First-principles data

Cu2O (dicopper oxide) in Pn-3m, (111)-oriented surface, 7.4 Å film
functional: PBEsol
mean nearest-neighbour distance: 1.841 Å
slab thickness between the outermost nuclei: 6.209 Å
shortest nearest-neighbor distance: 1.825 Å

Cd3 Te4 Zn1 in Amm2
functional: r2SCAN
mean atomic volume: 33.5 Å³/atom

Ge5 Si9 in Cm
functional: PBE
unit-cell parameter a: 6.815 Å
b: 3.935 Å
unit-cell parameter c: 22.59 Å

As1 Ga3 P1 Sb1 in P3m1
functional: PET-OMAD-S (machine-learned potential)
elastic stiffness constant C44: 31.04 GPa

Hf3 Zr2 in C2/m
functional: PBE
mean atomic volume: 22.9 Å³/atom

Cu1 Pt1 Sn2 in Pnnm, (010)-oriented surface, 10.7 Å film
functional: PBE
work function φ: 4.37 eV

Pt1 S4 Sn1 in C2/m
functional: PET-MAD-S 1.6+D3(BJ) (machine-learned potential)
mean atomic volume: 20.9 Å³/atom

Ge1 O8 Si2 Sn1 in P-1
functional: r2SCAN
calculated energy gap: 3.35 eV